Calculated properties

orthorhombic PdAg2S(110) surface [#63] / r2SCAN meta-GGA / work function: 4.2 eV
ZnGaPbBi3 [Imm2], (105) surface / r²SCAN+rVV10 / surface energy γ: 0.5 J/m^2